DFT results

According to r2SCAN, Ca2Ge3O8 [C2/m] has an elongation of the Wulff shape of 1.314, a flatness of the equilibrium crystal shape of 1.02, a surface area fraction of the dominant form on the equilibrium crystal shape of 37 %, a Wulff-averaged surface energy of 0.95 J m-2, an E_f of a 5 nm nanoparticle of -2.274 eV/atom and a Wulff shape sphericity Ψ of 0.92.